La4As3P (Cmmm)
functional: r2SCAN+rVV10
K/μ: 1.61
longitudinal speed of sound: 4.81 km/s
transverse wave speed cT: 2.81 km/s
mean sound speed: 3.11 km/s
Debye temperature: 302 K
κph,min: 0.61 W/(m K)

Al2Pt2PdZr3Mg (Amm2)
functional: r²SCAN
remark: metallic, and in good metals electrons carry most of the heat
K/μ: 3.14
longitudinal speed of sound: 4.89 km/s
transverse wave speed cT: 2.31 km/s
mean sound speed: 2.60 km/s
Debye temperature: 295 K
κph,min: 0.77 W/(m K)

SnBa4Te5 (I4/mmm)
functional: r2SCAN+rVV10
K/μ: 1.83
longitudinal speed of sound: 3.33 km/s
transverse wave speed cT: 1.87 km/s
mean sound speed: 2.09 km/s
Debye temperature: 180 K
κph,min: 0.33 W/(m K)

Co2Sc2Si2C (C2/m)
functional: r²SCAN
remark: metallic, and in good metals electrons carry most of the heat
K/μ: 1.74
longitudinal speed of sound: 7.53 km/s
transverse wave speed cT: 4.29 km/s
mean sound speed: 4.77 km/s
Debye temperature: 597 K
κph,min: 1.6 W/(m K)

CrMnMg6O8 (P4/mmm)
functional: r2SCAN+U
remark: metallic, and in good metals electrons carry most of the heat
K/μ: 1.57
longitudinal speed of sound: 8.72 km/s
transverse wave speed cT: 5.12 km/s
mean sound speed: 5.68 km/s
Debye temperature: 791 K
κph,min: 2.3 W/(m K)

Pr2(HPO3)3·H2O (P21/c)
functional: r²SCAN
K/μ: 1.98
longitudinal speed of sound: 4.93 km/s
transverse wave speed cT: 2.71 km/s
mean sound speed: 3.02 km/s
Debye temperature: 392 K
κph,min: 1.1 W/(m K)

Zn2Co3Ta (Cmmm)
functional: r²SCAN
remark: metallic, and in good metals electrons carry most of the heat
K/μ: 1.79
longitudinal speed of sound: 5.21 km/s
transverse wave speed cT: 2.95 km/s
mean sound speed: 3.28 km/s
Debye temperature: 420 K
κph,min: 1.1 W/(m K)

Zn3Pt4V (P4/mmm)
functional: r²SCAN
remark: metallic, and in good metals electrons carry most of the heat
K/μ: 2.43
longitudinal speed of sound: 4.55 km/s
transverse wave speed cT: 2.35 km/s
mean sound speed: 2.63 km/s
Debye temperature: 323 K
κph,min: 0.88 W/(m K)

C9H10O4 (P-1)
functional: r2SCAN+rVV10
K/μ: 2.16
longitudinal speed of sound: 4.06 km/s
transverse wave speed cT: 2.18 km/s
mean sound speed: 2.43 km/s
Debye temperature: 354 K
κph,min: 1.1 W/(m K)

Zn3NiY4 (P4/mmm)
functional: r²SCAN
remark: metallic, and in good metals electrons carry most of the heat
K/μ: 1.97
longitudinal speed of sound: 4.48 km/s
transverse wave speed cT: 2.47 km/s
mean sound speed: 2.75 km/s
Debye temperature: 293 K
κph,min: 0.67 W/(m K)

Nb3Mn (Immm)
functional: r²SCAN
remark: metallic, and in good metals electrons carry most of the heat
K/μ: 2.69
longitudinal speed of sound: 4.79 km/s
transverse wave speed cT: 2.39 km/s
mean sound speed: 2.68 km/s
Debye temperature: 311 K
κph,min: 0.81 W/(m K)

Zr2MgSc8 (C2/m)
functional: r²SCAN
remark: metallic, and in good metals electrons carry most of the heat
K/μ: 2.04
longitudinal speed of sound: 5.21 km/s
transverse wave speed cT: 2.83 km/s
mean sound speed: 3.16 km/s
Debye temperature: 324 K
κph,min: 0.72 W/(m K)